First-principles data

Crystal & Symmetry & Theory & Result \\
\hline
LaCu9Sn4 & I4/mcm & DFT (r2SCAN) & occupation n_5s per Sn atom 1.4; E$_{F}$-referenced center of mass of the occupied Sn 5s partial DOS -8.30 eV; occupation n_5p per Sn atom 3.2; E$_{F}$-referenced center of mass of the occupied Sn 5p partial DOS -3.84 eV \\
YBO$_{2}$Te & Cmc2$_{1}$ & DFT (r2SCAN) & occupation n_5s per Te atom 1.7; mean energy of the filled tellurium 5s states measured from the valence band edge -10.30 eV; occupation n_5p per Te atom 4.7; mean energy of the filled tellurium 5p states measured from the valence band edge -1.76 eV \\
NaVCl$_{4}$ (sodium vanadium chloride) & C2/c & r2SCAN+U+rVV10 & occupation n_3d per V atom 3.4; mean energy of the filled vanadium 3d states measured from the valence band edge -1.94 eV; occupation n_3p per Cl atom 5.5; mean energy of the filled chlorine 3p states measured from the valence band edge -2.52 eV \\
Ba$_{2}$Ni$_{3}$As$_{4}$ (barium nickel arsenide) & Fmmm & DFT (r2SCAN) & occupation n_5p per Ba atom 6.0; E$_{F}$-referenced center of mass of the occupied Ba 5p partial DOS -13.83 eV; occupation n_3d per Ni atom 8.9; E$_{F}$-referenced center of mass of the occupied Ni 3d partial DOS -1.87 eV; occupation n_4s per As atom 1.8; E$_{F}$-referenced center of mass of the occupied As 4s partial DOS -10.88 eV \\
TiVSe$_{3}$ (titanium vanadium selenide) & R$\bar{3}$ & DFT (r2SCAN) & occupation n_3d per Ti atom 2.7; mean energy of the filled titanium 3d states measured from the valence band edge -2.96 eV; occupation n_3d per V atom 3.8; mean energy of the filled vanadium 3d states measured from the valence band edge -1.58 eV; occupation n_4p per Se atom 4.6; mean energy of the filled selenium 4p states measured from the valence band edge -3.38 eV \\
intermetallic CaPd$_{4}$Bi$_{2}$ & P4$_{2}$/mnm & DFT (r2SCAN) & occupation n_4d per Pd atom 9.4; E$_{F}$-referenced center of mass of the occupied Pd 4d partial DOS -2.73 eV; occupation n_6s per Bi atom 1.7; E$_{F}$-referenced center of mass of the occupied Bi 6s partial DOS -11.40 eV; occupation n_6p per Bi atom 3.6; E$_{F}$-referenced center of mass of the occupied Bi 6p partial DOS -3.29 eV \\
Co2IrAl4 & R-3m & DFT (r2SCAN) & occupation n_3d per Co atom 8.1; E$_{F}$-referenced center of mass of the occupied Co 3d partial DOS -1.47 eV; occupation n_5d per Ir atom 8.2; E$_{F}$-referenced center of mass of the occupied Ir 5d partial DOS -3.53 eV; occupation n_3p per Al atom 2.2; E$_{F}$-referenced center of mass of the occupied Al 3p partial DOS -3.92 eV \\
C$_{24}$H$_{16}$Br$_{4}$Cu$_{2}$FeN$_{8}$ & P$\bar{1}$ & r2SCAN+rVV10 & occupation n_3d per Cu atom 9.6; mean energy of the filled copper 3d states measured from the valence band edge -1.71 eV; occupation n_3d per Fe atom 6.5; mean energy of the filled iron 3d states measured from the valence band edge -1.14 eV; occupation n_2p per C atom 2.5; mean energy of the filled carbon 2p states measured from the valence band edge -5.66 eV \\
Pr$_{2}$Pd$_{3}$Ge$_{5}$ (praseodymium palladium germanide) & Ibam & DFT (r2SCAN) & occupation n_5d per Pr atom 2.2; E$_{F}$-referenced center of mass of the occupied Pr 5d partial DOS -2.75 eV; occupation n_4d per Pd atom 9.2; E$_{F}$-referenced center of mass of the occupied Pd 4d partial DOS -3.99 eV; occupation n_4s per Ge atom 1.4; E$_{F}$-referenced center of mass of the occupied Ge 4s partial DOS -8.99 eV \\
intermetallic Mg$_{2}$Ni$_{2}$RhZn$_{5}$ & P4/mbm & DFT (r2SCAN) & occupation n_3d per Ni atom 9.1; E$_{F}$-referenced center of mass of the occupied Ni 3d partial DOS -1.83 eV; occupation n_4d per Rh atom 8.8; E$_{F}$-referenced center of mass of the occupied Rh 4d partial DOS -2.23 eV; occupation n_3d per Zn atom 10; E$_{F}$-referenced center of mass of the occupied Zn 3d partial DOS -7.53 eV \\
Rb3CeBi2Te6 & C2/m & r2SCAN+rVV10 & occupation n_4p per Rb atom 6.0; mean energy of the filled rubidium 4p states measured from the valence band edge -11.74 eV; occupation n_5d per Ce atom 1.7; occupation n_4f per Ce atom 1.2; mean energy of the filled cerium 4f states measured from the valence band edge -0.15 eV; occupation n_6s per Bi atom 2.0 \\
intermetallic Sr$_{8}$SnBi$_{5}$ & I$\bar{4}$ & r2SCAN+rVV10 & occupation n_6p per Bi atom 4.8; E$_{F}$-referenced center of mass of the occupied Bi 6p partial DOS -1.20 eV \\